PBEsol+DMFT gives TiHgSe2 (space group R3m) a largest lasting moment of a d shell in the paramagnet of 0.073 μB, a largest instantaneous moment of a d shell of 1.495 μB and a mass enhancement of the quasiparticles of 1.077. PBEsol+DMFT gives rhombohedral Fe2Ni2Al (space group #166) a largest lasting moment of a d shell in the paramagnet of 2.202 μB and a largest instantaneous moment of a d shell of 2.531 μB. PBEsol+DMFT gives TaNb2N3 (space group P4/mmm) a largest lasting moment of a d shell in the paramagnet of 0.147 μB, a largest instantaneous moment of a d shell of 1.615 μB and a mass enhancement of the quasiparticles of 1.073. PBEsol+DMFT predicts that W2MoC2Si (space group Cm) has a largest lasting moment of a d shell in the paramagnet of 0.014 μB, a largest instantaneous moment of a d shell of 1.703 μB and a mass enhancement of the quasiparticles of 1.028. PBEsol+DMFT predicts that tetragonal Ag2CdVTe4 (space group #121) (-0.5% uniaxial strain along [001]) has a largest lasting moment of a d shell in the paramagnet of 1.471 μB, a largest instantaneous moment of a d shell of 2.260 μB and a mass enhancement of the quasiparticles of 2.509. PBEsol+DMFT predicts that trigonal MnTe2 (space group #164) has a largest lasting moment of a d shell in the paramagnet of 3.323 μB and a largest instantaneous moment of a d shell of 3.518 μB. PBEsol+DMFT gives orthorhombic MnCo2Sn3 (space group #65) a largest lasting moment of a d shell in the paramagnet of 3.017 μB and a largest instantaneous moment of a d shell of 3.257 μB. PBEsol+DMFT predicts that tetragonal CaRh2Zn2B (space group #123) has a largest lasting moment of a d shell in the paramagnet of 0.010 μB, a largest instantaneous moment of a d shell of 1.116 μB and a mass enhancement of the quasiparticles of 1.029. PBEsol+DMFT gives Mo3ZrSe8 (space group P-3m1) (on the lattice of Hf3ZrSe8) a largest lasting moment of a d shell in the paramagnet of 1.190 μB, a largest instantaneous moment of a d shell of 2.179 μB and a mass enhancement of the quasiparticles of 2.164. PBEsol+DMFT gives orthorhombic RhInSn (space group #46) a largest lasting moment of a d shell in the paramagnet of 0.053 μB, a largest instantaneous moment of a d shell of 1.138 μB and a mass enhancement of the quasiparticles of 1.049. PBEsol+DMFT gives Ta3WMo2 (space group P4/mmm) a largest lasting moment of a d shell in the paramagnet of 0.087 μB, a largest instantaneous moment of a d shell of 1.728 μB and a mass enhancement of the quasiparticles of 1.041. PBEsol+DMFT predicts that cubic NaLaRuH6 (space group #216) (+4.5% shear strain between [001] and [110]) has a largest lasting moment of a d shell in the paramagnet of 0.037 μB and a largest instantaneous moment of a d shell of 1.286 μB. PBEsol+DMFT gives AlB2-type NbB2 (space group P6/mmm) a largest lasting moment of a d shell in the paramagnet of 0.000 μB, a largest instantaneous moment of a d shell of 1.678 μB and a mass enhancement of the quasiparticles of 1.064. PBEsol+DMFT predicts that cubic Ru2Si (space group #225) (at 8 GPa) has a largest lasting moment of a d shell in the paramagnet of 0.176 μB, a largest instantaneous moment of a d shell of 1.496 μB and a mass enhancement of the quasiparticles of 1.248. PBEsol+DMFT predicts that 3R-MoS2 (space group #160) (+3.6% shear strain between [1-100] and [0001]) has a largest lasting moment of a d shell in the paramagnet of 0.049 μB and a largest instantaneous moment of a d shell of 1.720 μB. PBEsol+DMFT predicts that cubic NiCuTe (space group #216) has a largest lasting moment of a d shell in the paramagnet of 0.067 μB, a largest instantaneous moment of a d shell of 0.928 μB and a mass enhancement of the quasiparticles of 1.208. PBEsol+DMFT gives TaNi2Si2 (space group I4/mmm) a largest lasting moment of a d shell in the paramagnet of 0.035 μB, a largest instantaneous moment of a d shell of 0.944 μB and a mass enhancement of the quasiparticles of 1.104. PBEsol+DMFT predicts that SrCaRu2P2 (space group Imma) has a largest lasting moment of a d shell in the paramagnet of 0.056 μB, a largest instantaneous moment of a d shell of 1.414 μB and a mass enhancement of the quasiparticles of 1.047. PBEsol+DMFT gives RuGe (space group P6/mmm) (on the lattice of FeGe) a largest lasting moment of a d shell in the paramagnet of 0.273 μB, a largest instantaneous moment of a d shell of 1.480 μB and a mass enhancement of the quasiparticles of 1.301. PBEsol+DMFT predicts that triclinic AgMnInTe3 (space group #1) (-3% biaxial strain in the (100) plane) has a largest lasting moment of a d shell in the paramagnet of 4.784 μB and a largest instantaneous moment of a d shell of 4.807 μB. PBEsol+DMFT gives trigonal RuW2AlN4 (space group #156) a largest lasting moment of a d shell in the paramagnet of 0.035 μB, a largest instantaneous moment of a d shell of 1.514 μB and a mass enhancement of the quasiparticles of 1.018. PBEsol+DMFT predicts that hexagonal Fe3Sn2Pb (space group #187) has a largest lasting moment of a d shell in the paramagnet of 1.766 μB, a largest instantaneous moment of a d shell of 2.301 μB and a mass enhancement of the quasiparticles of 4.528. PBEsol+DMFT gives hexagonal Ta5NbC6 (space group #189) a largest lasting moment of a d shell in the paramagnet of 0.143 μB, a largest instantaneous moment of a d shell of 1.667 μB and a mass enhancement of the quasiparticles of 1.027. PBEsol+DMFT gives rhombohedral La2CoGa (space group #160) a largest lasting moment of a d shell in the paramagnet of 0.262 μB, a largest instantaneous moment of a d shell of 1.507 μB and a mass enhancement of the quasiparticles of 1.196. PBEsol+DMFT predicts that rhombohedral La2IrNi (space group #160) has a largest lasting moment of a d shell in the paramagnet of 0.059 μB, a largest instantaneous moment of a d shell of 1.042 μB and a mass enhancement of the quasiparticles of 1.062. PBEsol+DMFT gives Ti5Te (space group Cmmm) (at 8 GPa) a largest lasting moment of a d shell in the paramagnet of 0.365 μB, a largest instantaneous moment of a d shell of 1.695 μB and a mass enhancement of the quasiparticles of 1.269. PBEsol+DMFT gives AuPd (space group Pmmn) (on the lattice of AuCu) a largest lasting moment of a d shell in the paramagnet of 0.048 μB, a largest instantaneous moment of a d shell of 0.650 μB and a mass enhancement of the quasiparticles of 1.070. PBEsol+DMFT predicts that trigonal Co2Ge2Si (space group #164) has a largest lasting moment of a d shell in the paramagnet of 0.080 μB, a largest instantaneous moment of a d shell of 1.323 μB and a mass enhancement of the quasiparticles of 1.206. PBEsol+DMFT predicts that Au3Pd2In (space group P-6m2) has a largest lasting moment of a d shell in the paramagnet of 0.009 μB, a largest instantaneous moment of a d shell of 0.632 μB and a mass enhancement of the quasiparticles of 1.014. PBEsol+DMFT gives cubic Rh3Ga (space group #221) a largest lasting moment of a d shell in the paramagnet of 0.111 μB, a largest instantaneous moment of a d shell of 1.253 μB and a mass enhancement of the quasiparticles of 1.193. PBEsol+DMFT gives BaV2PdO8 (space group P-3) (-2% biaxial strain in the (11-20) plane) a largest lasting moment of a d shell in the paramagnet of 0.012 μB and a largest instantaneous moment of a d shell of 1.107 μB. PBEsol+DMFT gives rhombohedral TaMo4 (space group #166) a largest lasting moment of a d shell in the paramagnet of 0.057 μB, a largest instantaneous moment of a d shell of 1.753 μB and a mass enhancement of the quasiparticles of 1.075.